DFT results

| Formula | Space group | Functional | Result |
|---|---|---|---|
| triclinic Cs2Np3O14Se2 | P-1 | r²SCAN+U | volume 19.4 Å^3/atom |
| Cs3H2I | P-3m1 | r2SCAN meta-GGA | r2SCAN band gap before spin-orbit correction 3.03 eV |
| rhombohedral Na2KSbI6 | R3 | r²SCAN+rVV10 | number of 3p electrons per potassium atom in filled states 6.0; centre of gravity of the occupied K 3p states with respect to the top of the valence band -12.90 eV; number of 5s electrons per antimony atom in filled states 2.0; centre of gravity of the occupied Sb 5s states with respect to the top of the valence band -7.85 eV; number of 5p electrons per antimony atom in filled states 2.4; number of 5p electrons per iodine atom in filled states 5.5 |
| orthorhombic Li4IBrCl2 | Pmn2_1 | r²SCAN+rVV10 shifted to the HSE06 gap | refractive index n along [100] at λ = 589 nm 1.71; refractive index along the b axis at 589 nm 1.72; RI at 589 nm (along c) 1.72 |